{"compound": "scandium bismuth sulfide Sc3Bi2S", "space_group": "No. 71", "method": "SOGGA11", "calculated band gap [eV]": 0.00}
{"compound": "hcp K", "expt.": "K (bcc, Im-3m): band gap 0 eV (a metal, no gap)", "method": "DFT (LDA)", "calculated band gap [eV]": 0.00}
{"compound": "Hf-Pt-Al compound HfPtAl", "space_group": "No. 194", "method": "r2SCAN+SOC", "energy of formation [eV per atom]": -0.99}
{"compound": "Mn-Co-Zn compound MnCo2Zn4", "space_group": "No. 166", "system": "keeping the MnCo2Al4 lattice", "method": "BLYP", "density of states within about 0.2 eV of the Fermi level [states/eV per atom]": 0.572, "spin polarisation near the Fermi level [%]": -7.37, "largest spin moment on one atom [μB]": 3.100}